DFT results

Fe2 Ga1 Ru1 (space group Fm-3m) / r2SCAN / computed band gap 0.0 eV
calcite-type GaBO3 / r2SCAN / electron effective mass 0.57 m_e
CaF2-type CoSi2 / PBEsol / density of states within about 0.2 eV of the Fermi level 0.338 states/eV per atom / mean Fermi velocity 7.527 10⁵ m/s
Mo1 Te4 W1 (space group P-6m2) / rev-vdW-DF2 / lattice constant a 3.535 Å / lattice constant c 14.09 Å / density 8.607 g/cm³ / mean distance to the nearest neighbour 2.734 Å